Computed values

| Formula | Symmetry | Method | Result |
|---|---|---|---|
| LiCa2PO | P4/mmm | MACE-MPA-0 (machine-learned potential) | C44 42.15 GPa; ν_VRH 0.211; longitudinal sound velocity v_l (polycrystalline) 6.979 km/s; speed of sound (shear waves, polycrystal) 4.225 km/s; θ_D from elastic constants 534.3 K |
| Li3PSe4 (lithium tetraselenophosphate) | P-43m | LDA | C44 2.06 GPa; ν_VRH 0.322; longitudinal sound velocity v_l (polycrystalline) 2.371 km/s; speed of sound (shear waves, polycrystal) 1.216 km/s; θ_D from elastic constants 133.2 K |
| CuHg2GaS4 | I-4 | PET-OMat-S (machine-learned potential) | C44 34.30 GPa; ν_VRH 0.324; longitudinal sound velocity v_l (polycrystalline) 3.904 km/s; speed of sound (shear waves, polycrystal) 1.994 km/s; θ_D from elastic constants 235.0 K |
| In4GaAs5 | I-4 | PBEsol | C44 37.95 GPa; ν_VRH 0.287; estimated Vickers hardness (empirical correlation) 4.340 GPa; longitudinal sound velocity v_l (polycrystalline) 4.161 km/s; speed of sound (shear waves, polycrystal) 2.274 km/s; θ_D from elastic constants 251.7 K |
| ordered In0.6Al0.4P | I-4m2 | GFN1-xTB (tight binding) | C44 35.92 GPa; ν_VRH 0.323; estimated Vickers hardness (empirical correlation) 4.228 GPa; longitudinal sound velocity v_l (polycrystalline) 5.334 km/s; speed of sound (shear waves, polycrystal) 2.726 km/s; θ_D from elastic constants 313.6 K |
| CaRu2S6 | P-31m | r2SCAN | C44 80.60 GPa; maximum phonon frequency at Γ (simulation cell) 401.8 cm⁻¹; ν_VRH 0.246; longitudinal sound velocity v_l (polycrystalline) 6.500 km/s; speed of sound (shear waves, polycrystal) 3.772 km/s; θ_D from elastic constants 473.1 K |
| Hf4Ru | I4/m | PET-MAD-S 1.6 (machine-learned potential) | C44 66.47 GPa; ν_VRH 0.323; longitudinal sound velocity v_l (polycrystalline) 3.530 km/s; speed of sound (shear waves, polycrystal) 1.806 km/s; θ_D from elastic constants 221.7 K |
| GaIn2As2Sb | I-4m2 | PBEsol | C44 32.17 GPa; ν_VRH 0.292; estimated Vickers hardness (empirical correlation) 3.878 GPa; longitudinal sound velocity v_l (polycrystalline) 3.960 km/s; speed of sound (shear waves, polycrystal) 2.145 km/s; θ_D from elastic constants 233.8 K |
| ScTiAuGa | P4mm | MACE-MPA-0 (machine-learned potential) | C44 63.24 GPa; ν_VRH 0.313; longitudinal sound velocity v_l (polycrystalline) 4.335 km/s; speed of sound (shear waves, polycrystal) 2.263 km/s; θ_D from elastic constants 289.1 K |
| BaPdSiGe2 | I4mm | MACE-MPA-0 (machine-learned potential) | C44 36.93 GPa; ν_VRH 0.293; longitudinal sound velocity v_l (polycrystalline) 4.087 km/s; speed of sound (shear waves, polycrystal) 2.210 km/s; θ_D from elastic constants 263.4 K |
| Cs2AgRhCl6 | Fm-3m | PBEsol | C44 15.33 GPa; ν_VRH 0.325; longitudinal sound velocity v_l (polycrystalline) 3.555 km/s; speed of sound (shear waves, polycrystal) 1.811 km/s; θ_D from elastic constants 206.3 K |
| AgMgAsS4 | I-4 | MACE-MPA-0 (machine-learned potential) | C44 13.08 GPa; ν_VRH 0.274; longitudinal sound velocity v_l (polycrystalline) 3.465 km/s; speed of sound (shear waves, polycrystal) 1.933 km/s; θ_D from elastic constants 223.8 K |
| MgBe2F6 | P-31m | PET-MAD-S 1.6+D3(BJ) (machine-learned potential) | C44 77.53 GPa; ν_VRH 0.268; longitudinal sound velocity v_l (polycrystalline) 8.161 km/s; speed of sound (shear waves, polycrystal) 4.597 km/s; θ_D from elastic constants 751.1 K |
| Sr2ZnO2ClBr | I4mm | MACE-MPA-0 (machine-learned potential) | C44 20.12 GPa; ν_VRH 0.216; longitudinal sound velocity v_l (polycrystalline) 3.785 km/s; speed of sound (shear waves, polycrystal) 2.277 km/s; θ_D from elastic constants 276.7 K |
| Ba3Tl2O5Se | P4/mmm | PBEsol | C44 14.86 GPa; ν_VRH 0.349; longitudinal sound velocity v_l (polycrystalline) 3.501 km/s; speed of sound (shear waves, polycrystal) 1.686 km/s; θ_D from elastic constants 208.9 K |
| RbGaGeCl6 | P312 | PBEsol | C44 6.60 GPa; maximum phonon frequency at Γ (simulation cell) 270.0 cm⁻¹; ν_VRH 0.363; longitudinal sound velocity v_l (polycrystalline) 2.924 km/s; speed of sound (shear waves, polycrystal) 1.354 km/s; θ_D from elastic constants 146.4 K |
| Ga5N2P3 | R3m | PBEsol | C44 51.81 GPa; ν_VRH 0.273; estimated Vickers hardness (empirical correlation) 8.390 GPa; longitudinal sound velocity v_l (polycrystalline) 6.123 km/s; speed of sound (shear waves, polycrystal) 3.423 km/s; θ_D from elastic constants 446.1 K |
| MgTa2C | R3m | MACE-MPA-0 (machine-learned potential) | C44 39.86 GPa; ν_VRH 0.316; longitudinal sound velocity v_l (polycrystalline) 4.452 km/s; speed of sound (shear waves, polycrystal) 2.307 km/s; θ_D from elastic constants 308.2 K |
| CdZn2Se2Te | P3m1 | PET-OMat-S+D3(BJ) (machine-learned potential) | C44 15.15 GPa; ν_VRH 0.336; longitudinal sound velocity v_l (polycrystalline) 3.681 km/s; speed of sound (shear waves, polycrystal) 1.831 km/s; θ_D from elastic constants 205.5 K |
| Ta3Mn2 | R-3m | PET-OMat-S (machine-learned potential) | C44 97.18 GPa; ν_VRH 0.336; longitudinal sound velocity v_l (polycrystalline) 4.750 km/s; speed of sound (shear waves, polycrystal) 2.360 km/s; θ_D from elastic constants 317.9 K |
| CdHg4S2Se3 | R3m | PBEsol | C44 12.83 GPa; ν_VRH 0.376; longitudinal sound velocity v_l (polycrystalline) 3.169 km/s; speed of sound (shear waves, polycrystal) 1.414 km/s; θ_D from elastic constants 157.8 K |
| Mg2YZn4 | I4/mmm | PET-OMAD-S (machine-learned potential) | C44 22.65 GPa; ν_VRH 0.281; longitudinal sound velocity v_l (polycrystalline) 4.408 km/s; speed of sound (shear waves, polycrystal) 2.433 km/s; θ_D from elastic constants 309.2 K |
| Ga5AlSb6 | P31m | PBEsol | C44 24.43 GPa; ν_VRH 0.255; estimated Vickers hardness (empirical correlation) 4.559 GPa; longitudinal sound velocity v_l (polycrystalline) 4.145 km/s; speed of sound (shear waves, polycrystal) 2.375 km/s; θ_D from elastic constants 256.9 K |
| CaAgSb | P63mc | PBEsol | C44 37.80 GPa; ν_VRH 0.262; longitudinal sound velocity v_l (polycrystalline) 4.060 km/s; speed of sound (shear waves, polycrystal) 2.307 km/s; θ_D from elastic constants 264.6 K |